Simulation summary

Within PET-MAD-S 1.6 (machine-learned potential), AlSc$_3$O$_6$ (space group R3, #146) (+1.5% uniaxial strain parallel to [0001]) is found to have an E$_{strain}$ of 1.797 meV atom⁻¹ and a uniaxial stress σ (positive in tension) of 3.503 GPa.
Within SevenNet-l3i5 (machine-learned potential), TiNiCu$_2$Al$_8$ (space group P422, #89) (+2.4% isotropic strain within the (110) plane) is found to have an E$_{strain}$ of 5.196 meV atom⁻¹ and a mean in-plane stress σ$_∥$ (positive = tensile) of 2.160 GPa.
YInN$_2$ (space group P2$_1$/m, #11) (-1.5% isotropic strain within the (010) plane) was studied in DFT (r2SCAN), where its E$_{strain}$ equals 7.125 meV atom⁻¹ and its mean in-plane stress σ$_∥$ (positive = tensile) equals -5.522 GPa.
Within DFT-PBE, GeSi$_5$N$_8$ (space group Pm, #6) (+3% uniaxial strain parallel to [010]) is found to have an E$_{strain}$ of 13.03 meV atom⁻¹ and a uniaxial stress σ (positive in tension) of 12.56 GPa.
TlCl (space group Cmcm, #63) (+1% isotropic strain within the (100) plane) was studied in PET-OMat-S (machine-learned potential), where its E$_{strain}$ equals 0.405 meV atom⁻¹ and its mean in-plane stress σ$_∥$ (positive = tensile) equals 0.180 GPa.
PbLaScO$_4$ (space group I4mm, #107) (+1.5% uniaxial strain parallel to [001]) was studied in SevenNet-0 (machine-learned potential), where its E$_{strain}$ equals 0.245 meV atom⁻¹ and its uniaxial stress σ (positive in tension) equals 0.345 GPa.
Within PET-OMat-S (machine-learned potential), K$_2$Mn$_2$O$_3$ (space group P2$_1$/c, #14) (-1.5% isotropic strain within the (100) plane) is found to have an E$_{strain}$ of 2.263 meV atom⁻¹ and a mean in-plane stress σ$_∥$ (positive = tensile) of -1.431 GPa.
Within DFT-PBE, NaMgAs (space group P4/nmm, #129) (-0.75% uniaxial strain parallel to [001]) is found to have an E$_{strain}$ of 0.280 meV atom⁻¹ and a uniaxial stress σ (positive in tension) of -0.410 GPa.
Within MACE-MPA-0 (machine-learned potential), TaWC (space group C2/m, #12) (-2.4% isotropic strain within the (001) plane) is found to have an E$_{strain}$ of 28.57 meV atom⁻¹ and a mean in-plane stress σ$_∥$ (positive = tensile) of -14.82 GPa.
Within MACE-MPA-0 (machine-learned potential), HfO2 (space group Pca21) (+0.5% uniaxial strain along [100]) is found to have an E$_{strain}$ of 0.266 meV atom⁻¹ and a uniaxial stress σ (positive in tension) of 1.508 GPa.
Within DFT (r2SCAN), Mg$_4$TiSnO$_8$ (space group F$\bar{4}$3m, #216) (shear strain of +1.5% between the [110] and [001] directions) is found to have an E$_{strain}$ of 0.786 meV atom⁻¹ and a shear stress τ of 1.552 GPa.
Ga$_8$Se$_7$S (space group P3m1, #156) (-3.6% isotropic strain within the (0001) plane) was studied in SevenNet-0+D3(BJ) (machine-learned potential), where its E$_{strain}$ equals 20.81 meV atom⁻¹ and its mean in-plane stress σ$_∥$ (positive = tensile) equals -4.117 GPa.
W$_3$Mo (space group P2/m, #10) (-2.4% isotropic strain within the (100) plane) was studied in EAM (force field), where its E$_{strain}$ equals 31.47 meV atom⁻¹ and its mean in-plane stress σ$_∥$ (positive = tensile) equals -13.48 GPa.
Within rigid-ion Morse (force field), BaSrTi$_2$O$_6$ (space group Amm2, #38) (+0.5% uniaxial strain parallel to [100]) (remark: doubtful) is found to have an E$_{strain}$ of 0.160 meV atom⁻¹ and a uniaxial stress σ (positive in tension) of 0.766 GPa.
Within DFT-PBEsol, LiAu$_6$Cd (space group P4/mmm, #123) (shear strain of +1.5% between the [110] and [001] directions) is found to have an E$_{strain}$ of 0.331 meV atom⁻¹ and a shear stress τ of 0.440 GPa.
Zr4V4W3Re (space group C2/m) (+1% uniaxial strain along [100]) was studied in PET-OMat-S (machine-learned potential), where its E$_{strain}$ equals 0.566 meV atom⁻¹ and its uniaxial stress σ (positive in tension) equals 1.048 GPa.
marcasite RuP$_2$ (+2% uniaxial strain parallel to [100]) was studied in MACE-MPA-0+D3(BJ) (machine-learned potential), where its E$_{strain}$ equals 4.453 meV atom⁻¹ and its uniaxial stress σ (positive in tension) equals 5.013 GPa.
Within PET-MAD-S 1.6 (machine-learned potential), ScVSi2 (space group Pmc21) (+3% uniaxial strain along [001]) is found to have an E$_{strain}$ of 5.676 meV atom⁻¹ and a uniaxial stress σ (positive in tension) of 4.079 GPa.
Within MACE-MPA-0 (machine-learned potential), AgCuGa$_2$Se$_4$ (space group I$\bar{4}$, #82) (-2.25% uniaxial strain parallel to [110]) is found to have an E$_{strain}$ of 2.151 meV atom⁻¹ and a uniaxial stress σ (positive in tension) of -1.268 GPa.
Within Stillinger-Weber (force field), CdHgSe$_2$ (space group P3m1, #156) (+0.5% isotropic strain within the (0001) plane) is found to have an E$_{strain}$ of 0.419 meV atom⁻¹ and a mean in-plane stress σ$_∥$ (positive = tensile) of 0.486 GPa.
Sc$_3$AlN$_4$ (space group R$\bar{3}$m, #166) (+2% uniaxial strain parallel to [11$\bar{2}$0]) was studied in DFT-PBEsol, where its E$_{strain}$ equals 4.690 meV atom⁻¹ and its uniaxial stress σ (positive in tension) equals 7.240 GPa.
Within MACE-MPA-0 (machine-learned potential), Ge$_3$Si$_3$N$_8$ (space group C2, #5) (+2.25% isotropic strain within the (010) plane) is found to have an E$_{strain}$ of 10.45 meV atom⁻¹ and a mean in-plane stress σ$_∥$ (positive = tensile) of 6.813 GPa.
Within MACE-MPA-0 (machine-learned potential), Ni$_6$CuAl (space group P4/mmm, #123) (shear strain of +3.6% between the [001] and [110] directions) is found to have an E$_{strain}$ of 5.611 meV atom⁻¹ and a shear stress τ of 4.448 GPa.
Within DFT (LDA), InAlO$_3$ (space group P6$_3$/mmc, #194) (-1% isotropic strain within the (10$\bar{1}$0) plane) is found to have an E$_{strain}$ of 2.370 meV atom⁻¹ and a mean in-plane stress σ$_∥$ (positive = tensile) of -3.300 GPa.
NbWO$_4$ (space group Cmmm, #65) (-0.8% uniaxial strain parallel to [100]) was studied in DFT (r2SCAN), where its E$_{strain}$ equals 1.382 meV atom⁻¹ and its uniaxial stress σ (positive in tension) equals -4.850 GPa.
Within Stillinger-Weber (force field), CdZn$_2$Te$_3$ (space group I$\bar{4}$m2, #119) (shear strain of +1.5% between the [001] and [110] directions) is found to have an E$_{strain}$ of 0.460 meV atom⁻¹ and a shear stress τ of 0.331 GPa.
Zn3SSeTe (space group Cm) (-2.4% uniaxial strain along [010], other dimensions held) was studied in Stillinger-Weber (force field), where its E$_{strain}$ equals 6.677 meV atom⁻¹ and its uniaxial stress σ (positive in tension) equals -3.902 GPa.
rutile SnO2 (space group P42/mnm) (+2% biaxial strain in the (001) plane, other dimensions held) was studied in MACE-MPA-0 (machine-learned potential), where its E$_{strain}$ equals 10.48 meV atom⁻¹ and its mean in-plane stress σ$_∥$ (positive = tensile) equals 6.338 GPa.
Within PET-OMAD-S (machine-learned potential), M'-type YTaO$_4$ (-1.2% isotropic strain within the (010) plane) is found to have an E$_{strain}$ of 3.753 meV atom⁻¹ and a mean in-plane stress σ$_∥$ (positive = tensile) of -4.225 GPa.
Within DFT-PBE, tetragonal SrTiO$_3$ (-2% isotropic strain within the (001) plane) is found to have an E$_{strain}$ of 10.01 meV atom⁻¹ and a mean in-plane stress σ$_∥$ (positive = tensile) of -6.421 GPa.
Within PET-OMat-S (machine-learned potential), Mo$_3$Ru$_3$Co (space group R3m, #160) (+1.5% isotropic strain within the (0001) plane) is found to have an E$_{strain}$ of 9.275 meV atom⁻¹ and a mean in-plane stress σ$_∥$ (positive = tensile) of 6.616 GPa.
Within PET-OMAD-S (machine-learned potential), stannite Cu$_2$CdGeSe$_4$ (+0.75% isotropic strain within the (110) plane) is found to have an E$_{strain}$ of 0.829 meV atom⁻¹ and a mean in-plane stress σ$_∥$ (positive = tensile) of 0.775 GPa.